Calculated properties

Task: estimate the MACE-MPA-0 (machine-learned potential) result for tetragonal Zr2MoCu (#123).
Answer: G_Hill 44.24 GPa, E_VRH 118.0 GPa, c11 202.3 GPa, c12 84.64 GPa, c13 81.33 GPa and c33 167.1 GPa

Q: What does DFT-LDA give for cubic YSc3Pt4Sb4 (#215)?
A: The G_Hill is 59.99 GPa, the E_VRH is 155.8 GPa, the highest Γ-point phonon frequency of the simulation cell is 253.7 cm-1, the energy relative to the composition-weighted average of YPtSb and ScPtSb in their F-43m forms is 9.495 meV/atom, the Poisson's ratio (Hill) is 0.298 and the polycrystalline longitudinal sound velocity is 4.602 km s⁻¹.

Q: What does PET-OMAD-S (machine-learned potential) give for V5Ru (Cmmm)?
A: The G_Hill is 67.45 GPa, the E_VRH is 182.3 GPa, the Poisson's ratio (Hill) is 0.351, the polycrystalline longitudinal sound velocity is 6.212 km s⁻¹, the transverse acoustic velocity vT in polycrystalline form is 2.973 km s⁻¹ and the Debye temperature from elastic constants is 424.4 K.

Task: estimate the MACE-MPA-0 (machine-learned potential) result for orthorhombic Zr4AgCu (#65).
Answer: G_Hill 39.19 GPa, E_VRH 104.9 GPa, Poisson's ratio (Hill) 0.339, polycrystalline longitudinal sound velocity 4.713 km s⁻¹, transverse acoustic velocity vT in polycrystalline form 2.328 km s⁻¹ and Debye temperature from elastic constants 284.2 K

Q: What does PET-OMAD-S (machine-learned potential) give for orthorhombic ScCu4Ga (#65)?
A: The G_Hill is 56.69 GPa, the E_VRH is 146.8 GPa, the Poisson's ratio (Hill) is 0.295, the polycrystalline longitudinal sound velocity is 5.147 km s⁻¹, the transverse acoustic velocity vT in polycrystalline form is 2.774 km s⁻¹ and the Debye temperature from elastic constants is 383.9 K.

Task: estimate the PET-OMAD-S (machine-learned potential) result for SiGe (Pmma).
Answer: G_Hill 45.09 GPa, E_VRH 113.0 GPa, energy relative to zinc blende -0.47 meV/atom, Poisson's ratio (Hill) 0.253, empirical-model Hv 6.809 GPa and polycrystalline longitudinal sound velocity 5.888 km s⁻¹

Task: estimate the PET-OMAD-S (machine-learned potential) result for La2AgGa3 (P3m1).
Answer: G_Hill 29.12 GPa, E_VRH 75.59 GPa, c11 112.3 GPa, c12 57.00 GPa, c13 45.10 GPa and c33 67.52 GPa

Q: What does GGA-PBEsol give for rhombohedral Sc3Y2Al2N7 (#166)?
A: The G_Hill is 129.3 GPa, the E_VRH is 320.4 GPa, the c11 is 381.2 GPa, the c12 is 127.4 GPa, the c13 is 97.92 GPa and the c33 is 431.1 GPa.

Q: What does GGA-PBEsol give for In2GaPAs2 (P3m1)?
A: The G_Hill is 32.19 GPa, the E_VRH is 82.41 GPa, the c11 is 110.0 GPa, the c12 is 40.66 GPa, the c13 is 34.62 GPa and the c33 is 122.2 GPa.

Task: estimate the SevenNet-l3i5 (machine-learned potential) result for Cd4STeSe2 (Pc).
Answer: G_Hill 13.09 GPa, E_VRH 35.74 GPa, highest Γ-point phonon frequency of the simulation cell 241.8 cm-1, energy relative to the composition-weighted average of Cd4SSe3 and Cd4STe3 in their Pmn21 forms 4.872 meV/atom, Poisson's ratio (Hill) 0.365 and polycrystalline longitudinal sound velocity 3.429 km s⁻¹

Q: What does SevenNet-0 (machine-learned potential) give for tetragonal ScPt2Cu (#139)?
A: The G_Hill is 40.47 GPa, the E_VRH is 112.5 GPa, the c11 is 221.4 GPa, the c12 is 172.9 GPa, the c13 is 136.1 GPa and the c33 is 210.8 GPa.

Task: estimate the GGA-PBEsol result for Zn3CdO4 (P-43m).
Answer: G_Hill 31.38 GPa, E_VRH 87.33 GPa, highest Γ-point phonon frequency of the simulation cell 510.6 cm-1, energy relative to the composition-weighted average of ZnO and CdO in their F-43m forms 21.45 meV/atom, Poisson's ratio (Hill) 0.391 and polycrystalline longitudinal sound velocity 5.404 km s⁻¹

Task: estimate the MACE-MPA-0 (machine-learned potential) result for cubic TaCu3 (#225).
Answer: G_Hill 55.47 GPa, E_VRH 151.8 GPa, c11 310.6 GPa, c12 85.25 GPa, c13 180.6 GPa and c33 217.4 GPa

Q: What does PET-MAD-S 1.6 (machine-learned potential) give for tetragonal Na2Mg2AsSb (#99)?
A: The G_Hill is 22.94 GPa, the E_VRH is 55.82 GPa, the c11 is 75.56 GPa, the c12 is 4.71 GPa, the c13 is 16.53 GPa and the c33 is 68.75 GPa.

Task: estimate the PET-OMat-S (machine-learned potential) result for orthorhombic Ga4AlAs2Sb3 (#44).
Answer: G_Hill 31.62 GPa, E_VRH 78.27 GPa, Poisson's ratio (Hill) 0.238, empirical-model Hv 4.774 GPa, polycrystalline longitudinal sound velocity 4.298 km s⁻¹ and transverse acoustic velocity vT in polycrystalline form 2.521 km s⁻¹

Q: What does PET-MAD-S 1.6 (machine-learned potential) give for trigonal WVC (#164)?
A: The G_Hill is 130.8 GPa, the E_VRH is 337.6 GPa, the c11 is 478.1 GPa, the c12 is 142.5 GPa, the c13 is 172.5 GPa and the c33 is 483.6 GPa.

Task: estimate the SevenNet-0 (machine-learned potential) result for orthorhombic ReNi2 (#63).
Answer: G_Hill 52.09 GPa, E_VRH 146.7 GPa, Poisson's ratio (Hill) 0.408, polycrystalline longitudinal sound velocity 4.929 km s⁻¹, transverse acoustic velocity vT in polycrystalline form 1.941 km s⁻¹ and Debye temperature from elastic constants 284.8 K

Task: estimate the GGA-PBEsol result for cubic ScRhS (#216).
Answer: G_Hill 36.33 GPa, E_VRH 100.0 GPa, c11 169.5 GPa, c12 118.0 GPa, c44 45.78 GPa and Poisson's ratio (Hill) 0.377

Q: What does MACE-MPA-0 (machine-learned potential) give for rhombohedral BaV2As2O11 (#166)?
A: The G_Hill is 33.30 GPa, the E_VRH is 85.80 GPa, the c11 is 151.3 GPa, the c12 is 78.03 GPa, the c13 is 37.40 GPa and the c33 is 68.89 GPa.

Task: estimate the PET-MAD-S 1.6 (machine-learned potential) result for orthorhombic Na4PdPtH4 (#65).
Answer: G_Hill 16.84 GPa, E_VRH 42.51 GPa, Poisson's ratio (Hill) 0.262, polycrystalline longitudinal sound velocity 3.332 km s⁻¹, transverse acoustic velocity vT in polycrystalline form 1.892 km s⁻¹ and Debye temperature from elastic constants 259.6 K

Q: What does PET-OMat-S (machine-learned potential) give for tetragonal BaRhAl4Si2 (#123)?
A: The G_Hill is 51.46 GPa, the E_VRH is 127.9 GPa, the c11 is 148.4 GPa, the c12 is 45.19 GPa, the c13 is 57.60 GPa and the c33 is 129.6 GPa.

Q: What does MACE-MPA-0+D3(BJ) (machine-learned potential) give for trigonal RbCaSbBr6 (#149)?
A: The G_Hill is 4.64 GPa, the E_VRH is 12.34 GPa, the c11 is 25.78 GPa, the c12 is 14.77 GPa, the c13 is 8.09 GPa and the c33 is 10.62 GPa.

Task: estimate the PET-OMat-S (machine-learned potential) result for monoclinic W2VC3 (#8).
Answer: G_Hill 231.1 GPa, E_VRH 567.5 GPa, Poisson's ratio (Hill) 0.228, polycrystalline longitudinal sound velocity 7.267 km s⁻¹, transverse acoustic velocity vT in polycrystalline form 4.315 km s⁻¹ and Debye temperature from elastic constants 657.3 K

Q: What does MACE-MPA-0 (machine-learned potential) give for orthorhombic Hf2SnSiO8 (#35)?
A: The G_Hill is 106.3 GPa, the E_VRH is 271.8 GPa, the Poisson's ratio (Hill) is 0.279, the polycrystalline longitudinal sound velocity is 6.713 km s⁻¹, the transverse acoustic velocity vT in polycrystalline form is 3.718 km s⁻¹ and the Debye temperature from elastic constants is 548.4 K.